Task: estimate the r2SCAN-D4/SMD//B3LYP-D4 with no outer waters result for the aqueous equilibrium [Au(H2O)2]⁺ + C10H12N2O8⁴⁻ ⇌ [Au(C10H13N2O8)(OH)]³⁻ + H2O (ligand, in any protonation state: ethylenediaminetetraacetate) (remark: the same calculation in ωB97M-V/SMD missed its lab check; the method's mean absolute error on like measurements is 10.1 log units).
Answer: log10 K_assoc at T = 25 °C 25.0

Task: estimate the PBE0-D3(BJ)/SMD//B3LYP-D4 with 12 explicit outer waters result for [Co(C2H4NO2)(H2O)4]²⁺ + C2H4NO2⁻ = [Co(C2H4NO2)2(H2O)2]⁺ + 2 H2O (aqueous) (ligand, in any protonation state: glycinate) (remark: the same calculation in ωB97M-V/SMD missed its lab check; the method's mean absolute error on like measurements is 3.3 log units).
Answer: log10 K_assoc at T = 25 °C 13.9

Task: estimate the PBE0-D3(BJ)/SMD//B3LYP-D4 with no outer waters result for the aqueous complexation reaction [Ir(H2O)6]3+ + C3H4N2 = [Ir(C3H4N2)(H2O)5]3+ + H2O (ligand, in any protonation state: imidazole) (remark: the same calculation in ωB97M-V/SMD missed its lab check; the method's mean absolute error on like measurements is 10.0 log units).
Answer: log10 K_assoc at T = 25 °C 16.0

Task: estimate the PBE0-D3(BJ)/SMD//B3LYP-D4 with no outer waters result for the aqueous equilibrium [Cu(NH2OH)2(H2O)]⁺ + NH2OH ⇌ [Cu(NH2OH)3]⁺ + H2O (ligand, in any protonation state: hydroxylamine) (remark: the same calculation in ωB97M-V/SMD missed its lab check; the method's mean absolute error on like measurements is 10.0 log units).
Answer: log10 K_assoc at T = 25 °C 0.8

Q: What does r2SCAN-D4/SMD//B3LYP-D4 with no outer waters give for [Zn(H2O)6]²⁺ + C6H8N3O2⁻ = [Zn(C6H8N3O2)(H2O)3]⁺ + 3 H2O (aqueous) (ligand, in any protonation state: L-histidinate) (remark: the same calculation in ωB97M-V/SMD missed its lab check; the method's mean absolute error on like measurements is 10.1 log units)?
A: The log10 K_assoc at T = 25 °C is 17.6.

Task: estimate the ωB97M-V/C-PCM//B3LYP-D4 with no outer waters result for the complexation equilibrium [Pb(C2O4)(H2O)2](aq) + C2O4²⁻(aq) ⇌ [Pb(C2O4)2]²⁻(aq) + 2 H2O (ligand, in any protonation state: oxalate) (remark: the same calculation in ωB97M-V/SMD missed its lab check).
Answer: log10 K_assoc at T = 25 °C 14.4

Q: What does ωB97M-V/SMD//B3LYP-D4 with 12 explicit outer waters give for the reaction [Sr(H2O)9]²⁺ + C10H12N2O8⁴⁻ = [Sr(C10H12N2O8)(H2O)3]²⁻ + 6 H2O in water (ligand, in any protonation state: ethylenediaminetetraacetate) (remark: this method missed its lab check; the method's mean absolute error on like measurements is 2.5 log units)?
A: The log10 K_assoc at T = 25 °C is 20.6 and the standard Gibbs free energy change for the reaction at 25 °C is -117.4 kJ mol⁻¹.

Q: What does ωB97M-V/C-PCM//B3LYP-D4 with no outer waters give for the formation of [Co(C2H8N2)2(H2O)2]³⁺ from [Co(C2H8N2)(H2O)4]³⁺ and C2H8N2 in aqueous solution with release of 2 H2O (ligand, in any protonation state: ethylenediamine) (remark: the same calculation in ωB97M-V/SMD missed its lab check)?
A: The log10 K_assoc at T = 25 °C is 28.8.

Q: What does ωB97M-V/SMD//B3LYP-D4 with no outer waters give for the aqueous equilibrium [Pd(H2O)4]²⁺ + I⁻ ⇌ [PdI(H2O)3]⁺ + H2O (remark: this method missed its lab check; the method's mean absolute error on like measurements is 9.3 log units)?
A: The log10 K_assoc at T = 25 °C is 14.3 and the standard Gibbs free energy change for the reaction at 25 °C is -81.4 kJ mol⁻¹.

Q: What does PBE0-D3(BJ)/SMD//B3LYP-D4 with no outer waters give for the aqueous equilibrium [Ti(H2O)6]³⁺ + NH2OH ⇌ [Ti(NH2OH)(H2O)5]³⁺ + H2O (ligand, in any protonation state: hydroxylamine) (remark: the same calculation in ωB97M-V/SMD missed its lab check; the method's mean absolute error on like measurements is 10.0 log units)?
A: The log10 K_assoc at T = 25 °C is 7.4.

Task: estimate the ωB97M-V/C-PCM//B3LYP-D4 with no outer waters result for the aqueous equilibrium [Ce(H2O)8]³⁺ + C4H4O4²⁻ ⇌ [Ce(C4H4O4)(H2O)8]⁺ (ligand, in any protonation state: succinate) (remark: the same calculation in ωB97M-V/SMD missed its lab check).
Answer: log10 K_assoc at T = 25 °C 28.2

Q: What does ωB97M-V/C-PCM//B3LYP-D4 with no outer waters give for the aqueous equilibrium [Ir(H2O)6]³⁺ + C2H2N3⁻ ⇌ [Ir(C2H3N3)(OH)(H2O)4]²⁺ + H2O (ligand, in any protonation state: 1,2,4-triazole) (remark: the same calculation in ωB97M-V/SMD missed its lab check)?
A: The log10 K_assoc at T = 25 °C is 38.3.

Q: What does ωB97M-V/SMD//B3LYP-D4 with 12 explicit outer waters plus a DLPNO-CCSD(T) correction found without them give for [Pt(C2H3N3)(H2O)3]²⁺(aq) + C2H3N3(aq) ⇌ [Pt(C2H3N3)2(H2O)2]²⁺(aq) + H2O (ligand, in any protonation state: 1,2,4-triazole) (remark: the same calculation in ωB97M-V/SMD missed its lab check; the method's mean absolute error on like measurements is 2.3 log units; a structure keeps a stray imaginary mode)?
A: The log10 K_assoc at T = 25 °C is 11.8.

Task: estimate the PBE0-D3(BJ)/SMD//B3LYP-D4 with no outer waters result for C5H10NO2S⁻ binding to [Fe(H2O)6]³⁺ in water (giving [Fe(C5H11NO2S)(OH)(H2O)4]²⁺ + H2O) (ligand, in any protonation state: L-methioninate) (remark: the same calculation in ωB97M-V/SMD missed its lab check; the method's mean absolute error on like measurements is 10.0 log units).
Answer: log10 K_assoc at T = 25 °C 25.1

Q: What does ωB97M-V/SMD//B3LYP-D4 with no outer waters give for the aqueous equilibrium [Ga(H2O)6]³⁺ + C7H4O3²⁻ ⇌ [Ga(C7H4O3)(H2O)4]⁺ + 2 H2O (ligand, in any protonation state: salicylate) (remark: this method missed its lab check; the method's mean absolute error on like measurements is 9.3 log units)?
A: The log10 K_assoc at T = 25 °C is 34.5 and the standard Gibbs free energy change for the reaction at 25 °C is -197.0 kJ mol⁻¹.

Q: What does r2SCAN-D4/SMD//B3LYP-D4 with no outer waters give for the complexation equilibrium [Pb(C6H4O2)(H2O)2](aq) + C6H4O2²⁻(aq) ⇌ [Pb(C6H4O2)2]²⁻(aq) + 2 H2O (ligand, in any protonation state: catecholate) (remark: the same calculation in ωB97M-V/SMD missed its lab check; the method's mean absolute error on like measurements is 10.1 log units)?
A: The log10 K_assoc at T = 25 °C is 14.8.